r²SCAN+rVV10 predicts that cesium gold chloride (CsAuCl2) [R-3m] has a computed band gap of 3.9 eV. r2SCAN predicts that LaPtPO [P4/nmm] has a computed band gap of 0.0 eV. r2SCAN gives NbPd5 [Cmmm] a computed band gap of 0.0 eV. HSE06 gives strontium tin telluride (Sr5SnTe6) [C2/m] a computed band gap of 2.4 eV. r2SCAN gives CaAuIn3 intermetallic [I4mm] a computed band gap of 0.0 eV. r2SCAN predicts that Ta4Nb4Mo3 intermetallic [C2/m] has a computed band gap of 0.0 eV. HSE06 predicts that barium calcium ruthenium silicide (BaCaRu2Si2) [P4mm] has a computed band gap of 0.0 eV. r2SCAN gives EuSc3(BO3)4 [C2/c] a computed band gap of 0.3 eV. r2SCAN gives NaRa4Sb3O12 [Im-3m] a computed band gap of 2.3 eV. GW (G0W0@r²SCAN) gives PbZrO3 [R-3c] a computed band gap of 4.1 eV. HSE06 gives C8H6MoO3 [P21/c] a computed band gap of 4.5 eV. HSE06 predicts that NH4F·NH3 [Pca21] has a computed band gap of 6.5 eV. HSE06 predicts that tantalum niobium oxide (TaNbO5) [P21/c] has a computed band gap of 4.1 eV. HSE06 gives K2TlAs [P21/m] a computed band gap of 0.9 eV. HSE06 gives sodium cobalt fluoride (Na2CoF4) [Pbam] a computed band gap of 5.1 eV. r²SCAN+U predicts that cesium lithium chromium oxide (Cs2LiCrO4) [Cc] has a computed band gap of 0.7 eV. r²SCAN+rVV10 gives cesium rubidium thorium bromide (CsRb2ThBr8) [P2/m] a computed band gap of 0.0 eV. HSE06 gives lead magnesium manganese chloride (PbMgMn2Cl8) [P2/m] a computed band gap of 4.7 eV. r2SCAN gives La6RhPt2 [P21/c] a computed band gap of 0.0 eV. r2SCAN gives MgZrAgZn intermetallic [F-43m] a computed band gap of 0.0 eV. r2SCAN gives Sc6CS5 [C2/m] a computed band gap of 0.0 eV. HSE06 predicts that titanium selenide (Ti3Se5) [P-1] has a computed band gap of 0.2 eV. HSE06 predicts that mercury tin sulfide (Hg2Sn3S8) [C2/m] has a computed band gap of 1.5 eV. HSE06 predicts that Hf4Se5S [C2/m] has a computed band gap of 0.0 eV. HSE06 predicts that sodium neodymium dysprosium telluride (Na3Nd2DyTe6) [C2/m] (remark: 4f levels left out) has a computed band gap of 1.7 eV. HSE06 predicts that hexagonal BaZrSe3 [P63/mmc] has a computed band gap of 0.0 eV. r2SCAN predicts that palladium rhodium telluride (PdRhTe3) [Cmc21] has a computed band gap of 0.0 eV. HSE06 gives Na2CaP4O12 [P4/nbm] a computed band gap of 7.5 eV. r²SCAN+rVV10 gives cesium cerium titanium sulfide (Cs2Ce2TiS6) [C2/m] a computed band gap of 0.0 eV. r2SCAN gives holmium ruthenium silicide (HoRuSi) [Pnma] (remark: 4f levels left out) a computed band gap of 0.0 eV. r²SCAN+rVV10 gives C9H10EuN3O9 [P-1] a computed band gap of 0.3 eV. HSE06 predicts that RaCu2O4 [I41/a] has a computed band gap of 2.1 eV.